DFT results

the product complex of the gas-phase ligand exchange Pt(acac)2 + Al(CH3)2Cl → Pt(acac)Cl + Al(acac)(CH3)2, singlet; acac: acetylacetonate
functional: ωB97X-D3(BJ)
entropy relative to the separated reactants at 298 K and 1 bar: -175.9 J/(mol K)
sum of Hirshfeld atomic charges Σq over the fragment from reactant 1: 0.23 e

prereaction complex for the ligand exchange HfF4(g) + SiCl(CH3)3(g) → HfClF3(g) + SiF(CH3)3(g), singlet
functional: ωB97X-D3(BJ)
entropy relative to the separated reactants at 298 K and 1 bar: -142.8 J/(mol K)
sum of Hirshfeld atomic charges Σq over the fragment from reactant 1: -0.24 e

intermediate complex in the ligand exchange Ta(CH3)Cl4 + Al(CH3)3 → Ta(CH3)2Cl3 + Al(CH3)2Cl in the gas phase, singlet, with both the old and the new bonds
functional: ωB97X-D3(BJ)
entropy relative to the separated reactants at 298 K and 1 bar: -196.5 J/(mol K)
length of the additional Ta-H bond between the two reactants: 2.25 Å
Mayer bond order of the additional Ta–H bond between the two reactants: 0.14
sum of Hirshfeld atomic charges Σq over the fragment from reactant 1: 0.01 e

product complex of the gas-phase ligand exchange Cu(iPr-amd) + TiCl4 → CuCl + Ti(iPr-amd)Cl3, singlet; iPr-amd: N,N'-diisopropylacetamidinate
functional: ωB97X-D3(BJ)
entropy relative to the separated reactants at 298 K and 1 bar: -181.8 J/(mol K)
length of the additional Cu-Ti bond between the two reactants: 2.73 Å
Mayer bond order of the additional Cu–Ti bond between the two reactants: 0.17
length of the additional Cu-Cl bond between the two reactants: 2.19 Å
Mayer bond order of the additional Cu–Cl bond between the two reactants: 0.55
sum of Hirshfeld atomic charges Σq over the fragment from reactant 1: 0.45 e